Calculated properties

Compound, Space group, System, Method, Remark, Result
Mo interstitial in a-GeSe, -, mean over cells' lowest sites, DD-PBE0 on r²SCAN geometries, not checked against measurements; a learned potential made the glass; an electronic state is unsure; inside a band, E(6+/5+) - E_VBM -0.35 eV
monoclinic HfO2, P21/c, "C on O's site next to Sn on Hf's site, on the O site with 4 Hf neighbours at a mean 2.20 Å, net spin 1 μB at charge -1 and 0 μB at charge -2", HISS, one charge is never the lowest (negative U); the host also self-traps holes; such values missed their lab check, emission bandwidth at 0 K for hole capture by a center of charge -2 0.51 eV
amorphous GeSe2, -, "one Ne atom, at one cell's bottleneck, in a ring of 10 Ge and 10 Se atoms, centred 2.53 Å from the nearest atom of the undisturbed glass, closest contact Ne to Se 2.77 Å", rev-vdW-DF2 on r²SCAN+rVV10 geometries, "not checked against measurements; a learned potential made the glass; the top is approximate, as no saddle converged", "permeation activation energy E_P (maximum along the most favorable pathway through the glass, measured from the free gas) 0.41 eV; E_a for diffusion (highest transition state on the easiest route through the glass vs. the most stable site) 0.49 eV"
gaseous As(NMe2)3, -, name: tris(dimethylamino)arsine, binary-encounter-Bethe (BEB) theory on Hartree-Fock orbitals with an ωB97M-V threshold, not checked against measurements, total ionisation cross section σ_ion for 8 eV electrons 0.0645 Å²
adsorbate-free Ir(111), -, "band of the Si-Cl stretch of Cl bonded to Ir and Si (mixed with the bend of IrH bonded to 9 Ir and Si; symmetric Ir-Si stretch of SiH bonded to Cl and two Ir; the lower in wavenumber of 2 such; one mode per cell) at the reacting site before the step SiH2Cl* → SiH2* + Cl* (earlier: SiH2Cl2 dissociates at its bond to Cl), 1.0 nm² cell", DFT-PBEsol, "such values missed their lab check in r2SCAN+rVV10; one H had left the Si atom beforehand, which the equation doesn't show", vibrational frequency in the harmonic approximation 376 1/cm
anatase TiO2, I41/amd, "N on O's site, net spin 1 μB at charge +6 and 0 μB at charge +5, in a metastable form at charge +5", HSE06 + one-dimensional multiphonon theory, "it has rearranged away from the named sites; one charge is never the lowest (negative U); an unsure charge correction; the host also self-traps holes; such values missed their lab check badly, and real capture can be far faster", "σ_p(T = 300 K) for direct multiphonon capture of a hole at a defect of charge +5 1.2e-18 cm²; σ_p(T = 150 K) for direct multiphonon capture of a hole at a defect of charge +5 1e-19 cm²; σ_p(T = 450 K) for direct multiphonon capture of a hole at a defect of charge +5 3.5e-18 cm²; hole capture coefficient C_p at room temperature by direct multiphonon capture, initial charge state +5 1.2e-11 cm³/s; E_a of the hole-capture cross-section σ_p(T) around 300 K (initial charge state q = +5) 0.08 eV"
the gas-phase dissociation SbCl3(NHMe2) → SbCl2(NHMe2) + Cl, -, -, ωB97M-V//ωB97X-D3(BJ), not checked against measurements, energy required to break the bond at T = 0 K 3.52 eV
(100) germanium with a 2×1 dimer reconstruction and every dimer atom singly H-terminated, -, "etch step (*Ge)Ge(OH)3 + H2O(g) + NH3(g) → *GeH + Ge(OH)4(g) + NH3(g) (H2O breaking the last Ge-Ge back bond, with NH3 as the proton's relay; once the site has reacted with 2 H2O), 1.28 nm² cell", HSE06-D3(BJ)//r²SCAN+rVV10, r2SCAN+rVV10 missed its lab check on barriers, "activation energy E_a with respect to the adsorbed reactant state 1.05 eV; ΔE_TS vs. isolated reactants 0.03 eV; effective barrier (largest energy rise from an earlier to a later state along the pathway, including desorption) 1.41 eV"
"rearranged form of hydroxylated tetragonal SrTiO3(001), SrO-ended, with OH that bridge two Sr and lattice OH, after replacing 5.0 OH per nm² by Cl", -, "reaction OH(surface) + 1/2 Cl2(g) → Cl(surface) + 1/2 O2(g) + 1/2 H2(g), 1.21 nm² cell", RPBE//r²SCAN+rVV10, "not checked against measurements; a rebuilt layer, which a real surface needn't reach", "integral reaction energy at this coverage, averaged from zero coverage 0.60 eV"
gas-phase dissociative electron attachment e⁻ + LaCl2(OSiMe3) → LaCl(OSiMe3) + Cl⁻, -, -, ωB97M-V//ωB97X-D3(BJ), not checked against measurements, reaction threshold energy from thermochemistry at 0 K 1.79 eV
monoclinic ZrO₂, P2₁/c, "tantalum substitutional on zirconium, charge 0, spin 1/2, about C1 symmetry, nucleus: Ta with 7 O at 2.01 to 2.23 Å, part of the defect and with the most spin", r²SCAN on HSE06 geometries, -, spin-up minus spin-down electron count in the atom's Voronoi cell 0.596 electrons
Y on Cu's site in amorphous Cu50Zr50, -, mean over sites, RPBE on r²SCAN geometries, not checked against measurements; a learned potential made the glass, substitutional formation energy referenced to bulk Y and bulk Cu 1.34 eV